{"formula": "P in place of one Si atom 5.1 Å below the Si-terminated C49-TiSi2(021) surface", "case": "axes a < c < b", "xc": "rev-vdW-DF2", "remark": "the real surface would probably be partly covered by its own adatoms", "P z-coordinate relative to the top atoms of the clean slab (positive towards vacuum) [Å]": -5.08, "distance of P from the ideal lattice position [Å]": 0.01, "d_min(P–Si) [Å]": 2.53, "d_min(P–Ti) [Å]": 2.61, "Bader charge on P [e]": -1.03, "maximum atomic displacement d_max in the host [Å]": 0.05}
{"formula": "P substituting for one Mo atom at a depth of 3.1 Å in Si-terminated tetragonal MoSi2(112)", "xc": "rev-vdW-DF2", "remark": "metastable, as a structure with a displaced host atom lies lower", "P z-coordinate relative to the top atoms of the clean slab (positive towards vacuum) [Å]": -3.33, "distance of P from the ideal lattice position [Å]": 0.70, "d_min(P–Si) [Å]": 2.24, "d_min(P–Mo) [Å]": 2.61, "Bader charge on P [e]": -1.07, "maximum atomic displacement d_max in the host [Å]": 0.70}
{"formula": "N-terminated (10-11) surface of epsilon-phase TaN containing one P-on-Ta point defect at a depth of 3.7 Å", "xc": "rev-vdW-DF2", "remark": "metastable, as a structure with a displaced host atom lies lower", "P z-coordinate relative to the top atoms of the clean slab (positive towards vacuum) [Å]": -3.35, "distance of P from the ideal lattice position [Å]": 0.57, "d_min(P–N) [Å]": 1.80, "Bader charge on P [e]": 0.99, "maximum atomic displacement d_max in the host [Å]": 0.11}
{"formula": "one P atom replacing one Si atom 4.2 Å under the Si-terminated (10-12) face of TaSi2", "xc": "rev-vdW-DF2", "P z-coordinate relative to the top atoms of the clean slab (positive towards vacuum) [Å]": -4.18, "distance of P from the ideal lattice position [Å]": 0.03, "d_min(P–Ta) [Å]": 2.53, "d_min(P–Si) [Å]": 2.60, "Bader charge on P [e]": -0.94, "maximum atomic displacement d_max in the host [Å]": 0.08}
{"formula": "P-substituted CoSi2(110) (one Co replaced in the terminating Co/Si plane)", "xc": "rev-vdW-DF2", "P z-coordinate relative to the top atoms of the clean slab (positive towards vacuum) [Å]": 0.21, "distance of P from the ideal lattice position [Å]": 0.21, "d_min(P–Si) [Å]": 2.49, "Bader charge on P [e]": -0.96, "maximum atomic displacement d_max in the host [Å]": 0.30}
{"formula": "substitutional P at a site 4.0 Å below the Rh(110) surface", "xc": "rev-vdW-DF2", "P z-coordinate relative to the top atoms of the clean slab (positive towards vacuum) [Å]": -4.15, "distance of P from the ideal lattice position [Å]": 0.22, "d_min(P–Rh) [Å]": 2.47, "Bader charge on P [e]": 0.04, "maximum atomic displacement d_max in the host [Å]": 0.07}